Computed values

FeS in P63/mmc, No. 194 was studied in r²SCAN+SOC, where its electronic density of states near the Fermi level (within about 0.2 eV) equals 0.784 states/eV per atom.

Sn3Ge2C in I-4m2, No. 119 was studied in r²SCAN+D3(BJ), where its electronic density of states near the Fermi level (within about 0.2 eV) equals 0.096 states/eV per atom.

Within HSEsol, Pd2B in Pnnm, No. 58 (uniaxially strained by +2% along [001], zero transverse strain) is found to have an electronic density of states near the Fermi level (within about 0.2 eV) of 0.209 states/eV per atom, an E(ε) − E(0) of 4.183 meV per atom and a tension-positive uniaxial stress of 5.165 GPa.

Within DFT (r2SCAN), YAu2Al in Fm-3m, No. 225 (lattice fixed to that of ZrAu2Al) is found to have an electronic density of states near the Fermi level (within about 0.2 eV) of 0.382 states/eV per atom and a mean carrier speed at the Fermi energy of 8.340 10⁵ m/s.